Calculated properties

Compound  Space group  System  Theory  Remark  Result
NaHF$_2$ (sodium bifluoride)  Pnnm  -  PBE0  -  computed widest gap near the Fermi level 10.32 eV; computed gap between filled and empty levels 10.32 eV
chalcopyrite silver indium telluride  -  substitutional Fe on the Ag site, substitution level 1/8  DFT (PBEsol)  -  net spin moment of the cell 3.074 μB; largest spin moment on one atom 2.716 μB
Li$_6$UO$_6$ (hexalithium uranate)  R$\bar{3}$m  (10$\bar{1}$1) slab, 10.3 Å thick  hybrid DFT (HSE06)  -  computed band gap 4.15 eV
La$_2$PdZn$_4$Ga$_3$  P$\bar{4}$m2  neutral La vacancy, 30 atoms/cell  r2SCAN+SOC  -  density of states within about 0.4 eV of the Fermi level 0.399 states/eV per atom
YNi$_3$Zn$_2$  Cmmm  -  SCAN+rVV10  -  density of states within about 0.4 eV of the Fermi level 0.587 states/eV per atom
Gd2Ge2O7  P1  Si substituting for Ge (site 4 of 4), 1 in 8  DFT (PBEsol)  -  lattice constant a 6.799 Å; lattice constant b 6.751 Å; lattice constant c 6.895 Å; mean distance from the doped site to its 4 nearest neighbours 1.643 Å; change in volume per atom -0.227 %
L12 Pt$_3$Al  -  substitutional Pd on the Al site, doped with 25% palladium  WC+SOC  -  density of states within about 0.4 eV of the Fermi level 0.831 states/eV per atom
ZrTiSn  I4/mmm  -  DFT (r2SCAN)  doubtful  net moment 0.38 μB/atom
CeCoSb$_2$(101) slab  P4/nmm  11.8 Å thick  GAM  doubtful  work function 4.16 eV
MoSi2-type Au$_2$Al  -  substitutional Mn on the Al site, substitution level 1/9  hybrid DFT (HSE06)  -  substitution energy -0.07 eV
HfCrSi  Pnma  substitutional Ta on the Hf site, substitution level 1/8  MS1  -  density of states within about 0.4 eV of the Fermi level 0.527 states/eV per atom
FeCuAl  P4/nmm  (100) surface, 7.3 Å film  DFT (PBEsol)  -  work function 4.09 eV
Y$_2$PtIn(110) slab  P4/mmm  12.5 Å thick  DFT (r2SCAN)  -  work function 3.42 eV
HfZr$_4$MoN$_6$  Pm  -  DFT (r2SCAN)  -  density of states within about 0.4 eV of the Fermi level 0.381 states/eV per atom
Ba$_2$OFAt  C2/m  substitutional Na on the Ba site (5-fold site), substitution level 1/12  hybrid DFT (HSE06)  doubtful: it includes the strain energy of another functional's geometry  substitution energy 4.33 eV
Sc4HfTiO10  Cm  Hg substituting for Sc (site 1 of 4), 1 in 12  DFT-LDA  -  net spin moment of the cell 1 μB; largest spin moment on one atom 0.224 μB
Ge2Si3C5  Imm2  sheet, 1 layer  hybrid DFT (HSE06)  -  computed band gap 0.00 eV
Mg2Cd3Te5  I-4m2  (100) surface, 9.2 Å film  PBEsol+D3(BJ)  -  ionization energy 5.48 eV
Sc$_3$HfC$_2$Sb$_2$(11$\bar{2}$0) slab  P3m1  8.4 Å thick  N12  -  density of states within about 0.2 eV of the Fermi level 0.483 states/eV per atom
BaIn$_2$Te$_4$(100) slab  P4/nbm  12.7 Å thick  DFT (r2SCAN)  -  electron affinity 4.12 eV
FeCoSi  P-62m  -  DFT (r2SCAN)  -  lattice constant a 5.918 Å; lattice constant c 3.375 Å
Sc$_2$Cu$_2$Bi  P4/mbm  neutral Sc vacancy, 30 atoms/cell  hybrid DFT (HSE06)  -  density of states within about 0.4 eV of the Fermi level 0.441 states/eV per atom
Ta$_4$Nb(001) slab  I4/m  6.6 Å thick  DFT (r2SCAN)  -  surface energy 2.89 J/m2
Y$_4$As$_3$Te  Pmmm  substitutional I on the Te site, substitution level 1/4  MS0  -  density of states within about 0.4 eV of the Fermi level 0.255 states/eV per atom